Computed values

crystal  system  method  remark  result
*MoO<sub>2</sub>Br<sub>2</sub> → *MoOBr<sub>2</sub> + *O on Mo(110) predosed with silicon to 10.7 atoms nm⁻²  1.12 nm² cell  optB88-vdW//rev-vdW-DF2  the same calculation in rev-vdW-DF2 missed its lab check on clean surfaces' barriers; the barrier may be far too high, as the path may not begin at the reactant's lowest pose; only an estimate, as no saddle converged  saddle-point energy with respect to the gaseous reactant -1.49 eV; ΔE<sub>a</sub>,app (covered − clean), with gas-phase reference states 3.54 eV
the reaction NH3* → NH2* + H* on Ru(10-15) precovered with 5.9 C2H5 per nm²  1.35 nm² cell  rev-vdW-DF2  this method missed its lab check on clean surfaces' barriers; the layer has a lower arrangement that the search missed; the layer rearranges into a higher form than its reference, and a lower one may exist; the search may have missed a lower arrangement of the layer; any barrier to entering the layer is left out  saddle-point energy with respect to the gaseous reactant 0.12 eV
reaction Rh(C2H4)2(Cp)* → Rh(cyclo[CCHCHCHCH])(C2H4)2* + H* on Rh(111) precovered with 5.7 NH per nm²  1.57 nm² cell  optB88-vdW//rev-vdW-DF2  the same calculation in rev-vdW-DF2 missed its lab check on clean surfaces' barriers; any barrier to entering the layer is left out  saddle-point energy with respect to the gaseous reactant -0.05 eV